ordered Mg0.25Hg0.5Cd0.25Se (I-42m) / r²SCAN+rVV10 and r²SCAN / directionally averaged high-frequency permittivity 7.71
monoclinic Y2O3 (C2/m) / r²SCAN / directionally averaged high-frequency permittivity 4.00 / ⟨ε_static⟩ 20.3 / average polar phonon energy 65 meV / ⟨ħω_ph⟩ 39 meV; vs lab value: Y2O3 (Ia-3): electronic permittivity = 3.64; Y2O3 (cubic, Ia-3): static permittivity = 15